DFT results

Cs<sub>2</sub>Sb<sub>4</sub>O<sub>11</sub> [C2/m]; DFT (r2SCAN); ⟨q<sub>Bader</sub>⟩(Cs): 0.90 e; ⟨q<sub>Bader</sub>⟩(Sb): 3.07 e; ⟨q<sub>Bader</sub>⟩(O): -1.28 e
Na2BaUF8 [P1]; r²SCAN+U; ⟨q<sub>Bader</sub>⟩(Na): 0.91 e; ⟨q<sub>Bader</sub>⟩(Ba): 1.73 e; ⟨q<sub>Bader</sub>⟩(U): 2.91 e; ⟨q<sub>Bader</sub>⟩(F): -0.81 e
K<sub>3</sub>Sc(BO<sub>3</sub>)<sub>2</sub> [P-3m1]; DFT (r2SCAN); ⟨q<sub>Bader</sub>⟩(K): 0.84 e; ⟨q<sub>Bader</sub>⟩(Sc): 2.16 e; ⟨q<sub>Bader</sub>⟩(B): 2.39 e; ⟨q<sub>Bader</sub>⟩(O): -1.58 e
Ba5SrIn4 [P4/mmm]; DFT (r2SCAN); ⟨q<sub>Bader</sub>⟩(Ba): 1.04 e; ⟨q<sub>Bader</sub>⟩(Sr): -0.19 e; ⟨q<sub>Bader</sub>⟩(In): -1.26 e
Y2Pd4ZnSi3 [P-4m2]; DFT (r2SCAN); ⟨q<sub>Bader</sub>⟩(Y): 1.80 e; ⟨q<sub>Bader</sub>⟩(Pd): -1.10 e; ⟨q<sub>Bader</sub>⟩(Zn): 0.22 e; ⟨q<sub>Bader</sub>⟩(Si): 0.19 e
C<sub>23</sub>H<sub>15</sub>NO [P-1]; r²SCAN+rVV10; ⟨q<sub>Bader</sub>⟩(C): 0.06 e; ⟨q<sub>Bader</sub>⟩(H): 0.07 e; ⟨q<sub>Bader</sub>⟩(O): -1.18 e; ⟨q<sub>Bader</sub>⟩(N): -1.22 e
NaPb<sub>2</sub>IrO<sub>6</sub> [R3]; DFT (r2SCAN); ⟨q<sub>Bader</sub>⟩(Na): 0.88 e; ⟨q<sub>Bader</sub>⟩(Pb): 1.65 e; ⟨q<sub>Bader</sub>⟩(Ir): 2.11 e; ⟨q<sub>Bader</sub>⟩(O): -1.05 e
BaCo2Ga3Al6 [P6/mmm]; DFT (r2SCAN); ⟨q<sub>Bader</sub>⟩(Ba): 1.18 e; ⟨q<sub>Bader</sub>⟩(Co): -2.60 e; ⟨q<sub>Bader</sub>⟩(Ga): -0.31 e; ⟨q<sub>Bader</sub>⟩(Al): 0.83 e
La<sub>8</sub>SiAs<sub>3</sub>Te<sub>4</sub> [R-3m]; r²SCAN+rVV10; ⟨q<sub>Bader</sub>⟩(La): 1.58 e; ⟨q<sub>Bader</sub>⟩(Si): -1.94 e; ⟨q<sub>Bader</sub>⟩(As): -1.79 e; ⟨q<sub>Bader</sub>⟩(Te): -1.34 e
Ba2PdBi3 [Pmm2]; r²SCAN+rVV10; ⟨q<sub>Bader</sub>⟩(Ba): 1.30 e; ⟨q<sub>Bader</sub>⟩(Pd): -0.72 e; ⟨q<sub>Bader</sub>⟩(Bi): -0.63 e
MgNiPdO4 [Imma]; r²SCAN+U; ⟨q<sub>Bader</sub>⟩(Mg): 1.75 e; ⟨q<sub>Bader</sub>⟩(Ni): 1.33 e; ⟨q<sub>Bader</sub>⟩(Pd): 1.50 e; ⟨q<sub>Bader</sub>⟩(O): -1.14 e
Y<sub>3</sub>Ir<sub>2</sub> [R-3c]; DFT (r2SCAN); ⟨q<sub>Bader</sub>⟩(Y): 1.57 e; ⟨q<sub>Bader</sub>⟩(Ir): -2.35 e
Sc<sub>2</sub>Zr [Cmcm]; DFT (r2SCAN); ⟨q<sub>Bader</sub>⟩(Sc): 0.97 e; ⟨q<sub>Bader</sub>⟩(Zr): -1.94 e
C<sub>30</sub>H<sub>38</sub>N<sub>6</sub>O<sub>2</sub> [P-1]; r²SCAN+rVV10; ⟨q<sub>Bader</sub>⟩(C): 0.29 e; ⟨q<sub>Bader</sub>⟩(H): 0.03 e; ⟨q<sub>Bader</sub>⟩(O): -1.17 e; ⟨q<sub>Bader</sub>⟩(N): -1.28 e
Sr<sub>2</sub>Pd<sub>3</sub>PtAs<sub>4</sub> [P-4m2]; DFT (r2SCAN); ⟨q<sub>Bader</sub>⟩(Sr): 1.44 e; ⟨q<sub>Bader</sub>⟩(Pd): -0.38 e; ⟨q<sub>Bader</sub>⟩(Pt): -0.66 e; ⟨q<sub>Bader</sub>⟩(As): -0.27 e
FeTa<sub>2</sub>Se<sub>5</sub> [Cmcm]; r²SCAN+rVV10; ⟨q<sub>Bader</sub>⟩(Fe): 0.43 e; ⟨q<sub>Bader</sub>⟩(Ta): 1.72 e; ⟨q<sub>Bader</sub>⟩(Se): -0.78 e
Ru<sub>4</sub>Ga<sub>3</sub>Sn [P4/mmm]; DFT (r2SCAN); ⟨q<sub>Bader</sub>⟩(Ru): -0.60 e; ⟨q<sub>Bader</sub>⟩(Ga): 0.56 e; ⟨q<sub>Bader</sub>⟩(Sn): 0.74 e
Cu<sub>2</sub>AsSe<sub>4</sub> [P-42m]; DFT (r2SCAN); ⟨q<sub>Bader</sub>⟩(Cu): 0.46 e; ⟨q<sub>Bader</sub>⟩(As): 0.60 e; ⟨q<sub>Bader</sub>⟩(Se): -0.38 e
TlScGeI<sub>6</sub> [P312]; r²SCAN+rVV10; ⟨q<sub>Bader</sub>⟩(Tl): 0.62 e; ⟨q<sub>Bader</sub>⟩(Sc): 1.80 e; ⟨q<sub>Bader</sub>⟩(Ge): 0.78 e; ⟨q<sub>Bader</sub>⟩(I): -0.53 e
LaI [P63/mmc]; r²SCAN+rVV10; ⟨q<sub>Bader</sub>⟩(La): 0.88 e; ⟨q<sub>Bader</sub>⟩(I): -0.88 e
BiPtTe [P3m1]; r²SCAN+rVV10; ⟨q<sub>Bader</sub>⟩(Bi): 0.64 e; ⟨q<sub>Bader</sub>⟩(Pt): -0.71 e; ⟨q<sub>Bader</sub>⟩(Te): 0.07 e
PbYb<sub>2</sub>Se<sub>4</sub> [Pnma]; r²SCAN+rVV10; ⟨q<sub>Bader</sub>⟩(Pb): 1.04 e; ⟨q<sub>Bader</sub>⟩(Yb): 1.76 e; ⟨q<sub>Bader</sub>⟩(Se): -1.14 e
ZnScAlS4 [Imma]; DFT (r2SCAN); ⟨q<sub>Bader</sub>⟩(Zn): 1.01 e; ⟨q<sub>Bader</sub>⟩(Sc): 1.88 e; ⟨q<sub>Bader</sub>⟩(Al): 2.36 e; ⟨q<sub>Bader</sub>⟩(S): -1.31 e
La<sub>2</sub>NiGa<sub>2</sub> [C2/m]; DFT (r2SCAN); ⟨q<sub>Bader</sub>⟩(La): 1.31 e; ⟨q<sub>Bader</sub>⟩(Ni): -0.89 e; ⟨q<sub>Bader</sub>⟩(Ga): -0.86 e